DFT results

| crystal | space group | functional | remark | energy of mixing from Rb6OTe2 and K6OTe2 in the Fm-3m structure [meV/atom] |
|---|---|---|---|---|
| Rb3K3OTe2 | #42 | HSE | doubtful: it includes the strain energy of another functional's geometry | 3.752 |